crystal	symmetry	case	functional	theoretical band-gap energy [eV]
tetragonal Hg$_{4}$ZnSeTe$_{4}$	I-4m2, tetragonal	+2% biaxial strain in the (001) plane, other dimensions held	r²SCAN	0.00